Calculated properties

Task: estimate the HSE06 hybrid DFT result for La6Bi3PTe2 in C2/m (on the lattice of La6Bi3PSe2).
Answer: calculated band gap 0.00 eV